DFT results

With r2SCAN+rVV10+SOC, we obtain for a neutral vacant Zn site (VZn) in Hg₂ZnTe₃ (space group C2) (24-atom cell, from the pure elements) (remark: doubtful: it includes the strain energy of another functional's geometry) a defect formation energy of 1.62 eV.